Calculated properties

## Ca$_{3}$PBr$_{3}$ (space group No. 221)
DD-RSH-CAM with spin-orbit coupling results
calculated energy gap: 3.31 eV

## Ba$_{2}$CoRuO$_{6}$ (space group No. 139), double counting: following, kelvin: 600
PBEsol+DMFT at 600 K, paramagnetic results
DMFT band gap in the paramagnetic phase: 0.6 eV
largest long-time local moment (z component, paramagnetic DMFT): 3.8 Bohr magnetons
maximum instantaneous local moment along a single axis (DMFT): 3.79 Bohr magnetons